alpha-aluminium oxide, Pt substituting for Al, charge +2, spin 1/2, about C1 symmetry, nucleus: O with 4 Al at 1.84 to 2.05 Å, 3.46 Å from the atom with the most spin | HSE06 | p-orbital spin population in the atom's PAW sphere: 0.028 electrons